Calculated properties

ωB97M-V/SMD//B3LYP-D4 with no outer waters run on [Sc(C2O4)(H2O)5]⁺ dissolved in water, capped trigonal prismatic, singlet, ligand bound by 2 carboxyl O; ligand, in any protonation state: oxalate finished: Sc IAO atomic charge = 1.47 e, intrinsic atomic orbital charge on the oxalate ligand = -1.41 e, IAO group charge averaged over the water ligands = 0.19 e, net atomic charge of the most positive H from IAO population analysis = 0.445 e
r2SCAN+rVV10 run on amorphous MgAl2O4 network, reaction Al-O + H2O → Al-OH + H-O of one molecule with one Al-O bond, at one 1.84 Å bond picked for a low transition state, with the attacked Al bonded to 5 O, and the leaving O to 2 Al and 1 Mg at angles of 94° and 141° to the bond (remark: barely checked against measurements; a learned potential made the glass; other bonds change too; probably about 0.2 eV too low, to judge by coupled cluster on molecules; the search is unsure in glasses with a metal; leaves out any barrier to the bond's final parting) finished: E(TS) − E(free molecule) − E(empty glass) = -0.17 eV
DD-PBE0 on HSE06 geometries run on low quartz (O2Si), Ga_Si–H_i pair, charge +1, spin 1/2, about C1 symmetry, nucleus: O with 1 Si at 1.60 Å and 1 Ga at 1.74 Å, 3.01 Å from the atom with the most spin (remark: HSE06, which gave the structure, may spread the hole too far) finished: Fermi contact hyperfine coupling a_iso of ¹⁷O = -1.11 MHz, anisotropic ¹⁷O hyperfine coupling constant b (A∥ = a + 2b) = -4.50 MHz, ¹⁷O NQCC = -5.79 MHz, Voronoi spin population of the atom = 0.022 electrons
r²SCAN run on diamond cubic Si, S_Si–O_i pair, charge +1, C1 symmetry, atom: the defect's S, with 3 Si and 1 O as neighbours finished: highest local vibrational mode (LVM) frequency with only this atom allowed to move = 333 cm^-1, single-atom vibrational frequency along the axis of intermediate stiffness with all other atoms frozen = 263 cm^-1, single-atom vibrational frequency in the softest direction with all other atoms frozen = 179 cm^-1
PBEsol ΔSCF on HSE06 geometries run on a-Al2O3 on a-InGaZnO4, O atom (bonded to 1 Al at 1.72 Å, 1 Zn at 1.87 Å and 1 In at 2.08 Å; 3.1 Å from the defect's centre; 2.0 Å into the amorphous InGaZnO4 from the interface) at an O vacancy with added 2 F (charge 0; 0.5 Å into the amorphous Al2O3 from the interface) in a stack (remark: atoms' shifts narrowly missed their lab check; one small model of the interface; includes a wider rearrangement of the stack; atoms move off their sites) finished: O 1s BE shift vs. the same atom without the defect = 0.97 eV, O 1s core-level shift in the initial-state approximation, with respect to the same atom in the absence of the defect = 0.90 eV, O 1s ΔBE, final-state part (with defect minus without, same atom) = 0.07 eV
harmonic transition-state theory on r2SCAN+rVV10//rev-vdW-DF2 run on cleavage of hydrogen from surface-bound C2H6, with C2H5 and H both staying adsorbed, on θ-CuAl2(001) terminated by aluminum (remark: the same calculation in rev-vdW-DF2 missed its lab check on barriers) finished: log10 of the forward rate constant in s⁻¹ at 200 °C = -1.4, log10 of the forward rate constant in s⁻¹ at 300 °C = 0.8, log10 of the forward rate constant in s⁻¹ at 400 °C = 2.3, log10(k_rev/s⁻¹) at 300 °C, per site at unit coverages = 4.2, base-10 logarithm of the reactive sticking coefficient at 300 °C = -11.2
ωB97M-V/C-PCM//B3LYP-D4 with no outer waters and a literature proton hydration energy run on the aqueous equilibrium [TaO(OH)3(H2O)2] + HCO3⁻ + H⁺ ⇌ [Ta(HCO3)(OH)4(H2O)] + H2O, ligand, in any protonation state: carbonate (remark: not checked against measurements, and ωB97M-V/SMD's mean absolute error on binding constants is 8.1 log units) finished: log Keq at 25 °C = 10.4
r²SCAN run on amorphous InGaZnO4 (cooled at 3 K/ps), Zn atom (neighbours O at 1.89, 1.92, 1.95 and 2.08 Å; nearest metal Ga at 3.15 Å; 2.8 Å from the defect) at interstitial H (charge 0; as H on metal; nearest metals Zn at 1.7 Å, Ga at 2.1 Å, Zn at 2.8 Å, Ga at 3.2 Å and In at 3.4 Å) (remark: a learned potential made the glass; this form is never the stable one in HSE06) finished: Ns↑ − Ns↓ in the atom's PAW sphere = -0.001 electrons, p spin population ρp inside the atom's PAW sphere = -0.001 electrons, d component of the site-projected spin magnetisation (PAW sphere) = 0.001 electrons
RPBE//rev-vdW-DF2 run on reaction NH* → H* + N* on Al/Ni-terminated NiAl(110) precovered with 10.7 O per nm², 0.94 nm² cell (remark: not checked against measurements; the surface itself rearranges; the layer rearranges into a higher form than its reference, and a lower one may exist) finished: reaction energy relative to isolated adsorbed species, without coadsorbate interactions = 0.20 eV
r²SCAN run on amorphous phase of In-Ga-Zn-O with 2:1:2 cation stoichiometry, Zn atom (bonded to 4 O; 3.97 Å from the defect) at interstitial H (charge +1; as a hydroxyl; nearest metals Zn at 2.4 Å, Zn at 2.5 Å, In at 2.8 Å, Ga at 3.0 Å and In at 3.1 Å) (remark: not checked against measurements; a learned potential made the glass; without the cell's charged background, about 0.2 eV higher per unit of positive charge; with the core hole its sign may differ) finished: initial-state Zn 1s binding energy relative to the average for zinc in the defect-free film = -0.21 eV, defect-induced initial-state shift in the Zn 1s binding energy of the same atom = 0.06 eV
BEEF-vdW on rev-vdW-DF2 geometries run on bare Co(0001) substrate, ordered monolayer of the amine C4H11N (R-NH2 → RNH2*, R = butyl), 4.76 molecules per nm², 1 per cell (remark: not checked against measurements; uncertain by about 0.2 μB) finished: change in spin moment of the ferromagnetic slab upon adsorption = -0.3 μB per molecule
r2SCAN+rVV10 run on OH-terminated α-Al2O3(0001) with a bridging-OH coverage of 15.3 per nm², reaction OH* + aniline → NHPh* + H2O (surface group's replacement), 1.37 nm² cell (remark: not checked against measurements; a higher saddle may lie on the way; a lower path may exist; the product isn't quite the equation's) finished: transition-state energy relative to the adsorbed state = 2.91 eV, ΔE‡ measured from the infinitely separated reactants = 2.19 eV, Eb,rev referenced to the adsorbed products = 0.81 eV, ΔE‡_overall, largest rise from any state to a subsequent one, desorption step included = 3.44 eV
PBEsol run on a-Ta2O5 (4.7 OH/nm²), band of the O-H stretch of OH bonded to two Ta (the lower in wavenumber of 2 such; one mode per cell), 1.3 nm² cell (remark: such values missed their lab check in r2SCAN+rVV10; one small patch, and a learned potential made the glass) finished: band position (harmonic approximation) = 3615 cm^-1
PBEsol on r2SCAN geometries run on additional Cs atom in F-doped silica glass (SiOF) with 7% F, charge +1, Fermi level at mid-gap, mean over cells' lowest sites (remark: not checked against measurements; the glass is a bond-switching model) finished: heat of solution relative to bulk Cs = -2.56 eV, incorporation energy relative to an isolated Cs atom = -3.34 eV
HSE06 + transition-state theory with a kT/h prefactor run on defect-free O site near the all-amorphous interface of HfO2 on InGa3Zn2O8, 5.8 Å into the amorphous HfO2 from interface 1, total charge +1, reaction: O-H → H on another O, sought towards the channel's middle (remark: one path at one site in one model; an end point may not be fully relaxed; not checked against measurements) finished: decadic logarithm of the ZPVE-corrected rate constant of the reverse reaction in s⁻¹ at 125 °C = 10.6, decadic logarithm of the ZPVE-corrected rate constant of the reverse reaction in s⁻¹ at 400 °C = 11.8
optB88-vdW//rev-vdW-DF2 run on N(CH3)2 adsorbed on Si-terminated tetragonal WSi2(112), 1.24 nm² cell (remark: not checked against measurements) finished: mean formation energy per adsorbate at 0.8 per nm², referenced to CH4(g), NH3(g) and H2(g) = 0.48 eV, mean formation energy per adsorbate at 1.6 per nm², referenced to CH4(g), NH3(g) and H2(g) = 0.45 eV, mean formation energy per adsorbate at 2.4 per nm², referenced to CH4(g), NH3(g) and H2(g) = 0.49 eV, mean formation energy per adsorbate at 3.2 per nm², referenced to CH4(g), NH3(g) and H2(g) = 0.51 eV, mean formation energy per adsorbate at 4.0 per nm², referenced to CH4(g), NH3(g) and H2(g) = 0.56 eV, mean formation energy per adsorbate at 4.8 per nm², referenced to CH4(g), NH3(g) and H2(g) = 0.65 eV
ωB97X-D3(BJ) run on gaseous RuO3F, name: fluorotrioxoruthenium finished: ZPE correction = 0.314 eV, lowest harmonic wavenumber ν̃_min = 195 cm^-1, maximum harmonic vibrational wavenumber = 1056 cm^-1
r2SCAN+rVV10 run on pristine TiN(100), reaction CoCp(CO)2 → Co(CO)2* + C5H5* (CoCp(CO)2 = dicarbonyl(cyclopentadienyl)cobalt), 1.16 nm² cell (remark: this method missed its lab check on barriers; a higher saddle may lie on the way; a lower path may exist; the adsorbed molecule has a nearly broken bond; the saddle may be that of another motion) finished: ΔE‡ (from the adsorbed state) = 1.26 eV
ωB97M-V/SMD//B3LYP-D4 with no outer waters run on aqueous [Ni(C2H4O7P2)(H2O)4]²⁻, octahedral, triplet, ligand bound by 2 phosphoryl O, protonated at alcohol O; ligand, in any protonation state: 1-hydroxyethane-1,1-diphosphonate finished: Ni IAO atomic charge = 1.38 e, intrinsic atomic orbital charge on the 1-hydroxyethane-1,1-diphosphonate ligand = -3.46 e, IAO group charge averaged over the water ligands = 0.02 e, net atomic charge of the most positive H from IAO population analysis = 0.429 e, unpaired spin population on the Ni atom = 1.77
PBEsol run on a single Cu adatom on two layers of pseudomorphic Nb on Mo(110) (remark: the same calculation in r2SCAN+rVV10 missed its lab check on metal adatoms; the added element's arrangement is assumed) finished: adsorption energy referenced to the isolated gas-phase atom (negative if bound) = -3.738 eV
ωB97X-D3(BJ) run on TS of the ligand exchange IrF6(g) + SiCl4(g) → IrClF5(g) + SiCl3F(g), quartet path, step 1 of 2 finished: distance between the Si and F atoms that become bonded in the reaction = 2.19 angstrom, Mayer bond order for the silicon–fluorine bond established in the course of the reaction = 0.27
PBEsol run on Fe [No. 229], in shear on (001) along [100], other stresses relaxed finished: change in volume when sheared to 18.4% strain = 3.2 %, change in volume when sheared to 18.8% strain = 3.3 %, change in volume when sheared to 19.2% strain = 3.4 %
r2SCAN + T-matrix and Boltzmann transport run on 3C-SiC [F-43m], Cr on C's site, charge +1, 3 unpaired electrons, Cr relaxed off the site, like an interstitial beside a vacancy, no free-carrier scattering, 1e20 defects/cm³ (remark: this method missed its lab check on dopants that give free carriers; the defect's scattering is probably a little low; leaves out scattering by the defect's spin or reorientation; may not be converged in the phonon mesh) finished: relative lowering of the 300 K lattice thermal conductivity = 64 %, additional thermal resistivity at 300 K = 3.5 m K/kW
r2SCAN+rVV10 run on clean ruthenium (0001) surface, reaction HfCl4 → HfCl3* + Cl* at a full inhibitor layer of methanethiol (bound by MeSH → CH3S* + ½ H2; 6.3 per nm²), 1.57 nm² cell (remark: not checked against measurements; an unconfirmed saddle) finished: transition-state level, with the zero of energy at the separated reactants = -0.58 eV, ΔE‡ (from the adsorbed state) = 0.66 eV, transition-state energy difference between the inhibited and uninhibited surfaces (inhibited − uninhibited, each at its best site) = 2.24 eV
r2SCAN+rVV10 run on polar orthorhombic (Pca21) ZrO2, (011) film at -1% biaxial strain finished: calculated density = 6.104 g/cm^3, effective infrared-active mode frequency = 314 cm^-1
PBE0-D3(BJ)/SMD//B3LYP-D4 with no outer waters and a literature proton hydration energy run on reaction [Ge(HO2)(OH)4]⁻ + H2O ⇌ [Ge(HO2)(OH)5]²⁻ + H⁺ in aqueous solution, ligand, in any protonation state: peroxide (remark: the same calculation in ωB97M-V/SMD missed its lab check; the method's mean absolute error on like measurements is 4.1 log units) finished: −log₁₀ Ka (T = 25 °C) = 20.4
PBE0-D3(BJ)//ωB97X-D3(BJ) run on gas-phase dissociative ionization e⁻ + Te(NHMe)2 → Te(NHMe) + NHMe⁺ (rearranged) + 2 e⁻ (remark: not checked against measurements) finished: thermodynamic threshold (T = 0 K) = 8.04 eV
ωB97X-D3(BJ) run on gaseous W(CO)5(NH3)⁺, doublet, cation of: amminepentacarbonyltungsten finished: ZPE correction = 2.166 eV
r2SCAN+rVV10 run on amorphous Si2N2O network, one triplet O2 molecule, at one cell's bottleneck, in a ring of 6 Si, 5 N and 1 O atoms, centred 1.85 Å from the nearest atom of the undisturbed glass, closest contact O to N 2.36 Å, at the transition state (remark: a learned potential made the glass; the search can miss sites where the gas takes an electron or reacts; for the intact gas, which may also react with the glass) finished: highest harmonic frequency of the guest (host atoms fixed) = 1460 cm^-1, 2nd highest harmonic frequency from the guest-only partial Hessian = 380 cm^-1, harmonic wavenumber ν̃ of the 3rd highest guest mode in a rigid glass matrix = 310 cm^-1, harmonic wavenumber ν̃ of the 4th highest guest mode in a rigid glass matrix = 220 cm^-1, harmonic wavenumber ν̃ of the 5th highest guest mode in a rigid glass matrix = 180 cm^-1
PBE0-D3(BJ) on r2SCAN+rVV10 geometries run on amorphous SiOC (9 at.% C, no H, modeled as Si42C10O64), reaction Si-O + H2 → Si-H + H-O of one molecule with one Si-O bond, at one 1.61 Å bond picked as typical, with the attacked Si bonded to 4 O, and the leaving O to 2 Si at an angle of 129° to the bond (remark: the glass is a bond-switching model; the attacked bond doesn't fully break) finished: calculated band gap Eg at Γ for the transition structure = 6.85 eV, calculated Eg(Γ) of the product cell = 6.82 eV
PBEsol run on Pca21-phase ZrO2 doped with 12.5% Gd and 6.25% Si (cation-site basis) and containing 3.12% compensating O vacancies (O-site basis), stress-free, one quasi-random Zr26Gd4Si2O62 cell (remark: not checked against measurements; the polar phase is strongly distorted) finished: ε∞ (mean) = 5.21
rev-vdW-DF2 run on outward diffusion of B at the Cu(111) surface, 2.0 B atoms/nm², from its most stable site up to 2.15 Å deep to that on the surface (remark: not checked against measurements) finished: overall barrier height excluding zero-point energy = 0.96 eV, zero-point energy correction to the barrier = -0.03 eV, pre-exp. factor (300 °C) = 9.7e+12 s⁻¹